Simulation summary

Crystal  System  Method  Density of states within about 0.4 eV of the Fermi energy [states/eV per atom]  Total magnetic moment per cell [μ_B]  Maximum local spin moment [μ_B]
L21 NbCo2Al  Ga atom occupying an Al lattice site (Ga_Al), 1 in 8  GGA-PBEsol  0.511  15.96  1.019